First-principles data

SrTa<sub>2</sub>O<sub>6</sub> in C2/m, shear strain of +1.2% between the [100] and [010] directions / DFT-LDA / calculated minimum vertical band gap: 4.071 eV [measured: unstrained SrTa2O6 (orthorhombic, Pnma): band gap 4.4 eV]
Hf<sub>3</sub>ZrSe<sub>8</sub> in P-3m1, at a pressure of 4 GPa / r2SCAN+rVV10 / volumetric change: -8.668 %
Ba<sub>2</sub>AgGa in R3m / HSE06 hybrid DFT (remark: doubtful) / mean Fermi velocity ⟨v<sub>F</sub>⟩: 3.744 10⁵ m/s
V<sub>3</sub>N in P6<sub>3</sub>22 / PBEsol+SOC / density of states within about 0.2 eV of the Fermi energy: 1.152 states/eV per atom
SrHfP<sub>2</sub>O<sub>8</sub> in P-3m1 / TM / electron band mass: 0.67 m₀
pyrochlore Lu2V2O7 in Fd-3m, at 9 GPa / r2SCAN meta-GGA / unit-cell edge length a: 9.775 angstrom / mass per unit volume: 8.018 g/cm3 / average nearest-neighbour interatomic distance: 1.965 angstrom / smallest first-neighbour distance of lutetium: 2.116 angstrom / maximum first-shell Lu–neighbour separation r<sub>max</sub>: 2.116 angstrom / volumetric change: -3.701 % [measured: Lu2V2O7 (cubic, Fd-3m) at ambient pressure: a = 9.923 Å]
FeCo<sub>4</sub>Mn in P6/mmm, uniaxial strain ∥ [0001]: +1.2% / PBEsol+SOC (remark: doubtful) / density of states within about 0.2 eV of the Fermi energy: 1.002 states/eV per atom / maximum atom-resolved spin moment: 2.881 Bohr magnetons / maximum absolute local orbital moment: 0.047 Bohr magnetons
ZrNbCO in P4/mmm / DFT (PBEsol) (remark: without LO-TO splitting) / highest optical phonon frequency at Γ: 530 cm⁻¹
InAl4N3As2 in I-4m2 / MS1 / atomic volume: 15.2 Å³ per atom
YPt3Ge in P4mm / DFT (PBEsol) / c<sub>33</sub>: 208.5 GPa / c<sub>44</sub>: 33.20 GPa / direction-averaged Drude plasma frequency: 4.700 eV / in-plane Drude plasma frequency: 4.321 eV / ω<sub>p</sub> ∥ c: 5.378 eV / ρ × λ (directional average): 14.11 10⁻¹⁶ Ω m²
Fe<sub>5</sub>SiAs in P4/mmm / DFT (PBEsol) / unit-cell edge length a: 3.704 angstrom / c lattice constant: 6.062 angstrom / mass per unit volume: 7.632 g/cm3 / average nearest-neighbour interatomic distance: 2.381 angstrom / smallest first-neighbour distance of silicon: 2.423 angstrom / maximum first-shell Si–neighbour separation r<sub>max</sub>: 2.619 angstrom
KLaZr<sub>2</sub>O<sub>6</sub> in Imm2 / HSE06 hybrid DFT / atomic volume: 13.9 Å³ per atom
AlLa<sub>2</sub> in P4/mmm / MACE-MPA-0 (machine-learned potential) / G<sub>Hill</sub>: 22.67 GPa / Young's modulus E in the Hill approximation: 57.45 GPa / c<sub>11</sub>: 62.34 GPa / c<sub>12</sub>: 23.84 GPa / c<sub>13</sub>: 35.58 GPa / c<sub>33</sub>: 55.44 GPa
VZr<sub>2</sub>TiN<sub>4</sub> in Cmmm / r2SCAN meta-GGA (remark: doubtful) / formation energy per atom: -1.73 eV/atom
Al5N2P3 in R3m, -0.8% uniaxial strain along [11-20] / r2SCAN meta-GGA / atomic volume: 16.1 Å³ per atom
Ti<sub>4</sub>RuPd in P4/mmm / r2SCAN meta-GGA (remark: without LO-TO splitting) / highest optical phonon frequency at Γ: 334 cm⁻¹